Calculations on PrZn5 in P6/mmm with DFT (r2SCAN) yield an interband contribution to ε2 at 3 eV of 21 and an interband contribution to ε2 at 5 eV of 6.8.
With DFT (r2SCAN), we obtain for AgAuZn14 in Amm2 a N(EF) of 0.19 per eV per atom.
Calculations on Li2Cu2PuS4 in C2/m with DFT (r2SCAN) yield a dNN(Cu–S) of 2.28 angstrom, a dNN(Li–S) of 2.57 angstrom and a dNN(Pu–S) of 2.70 angstrom.
With DFT (r2SCAN), we obtain for HfTi2Ge in Cmcm a formation energy per atom of -0.56 eV atom⁻¹.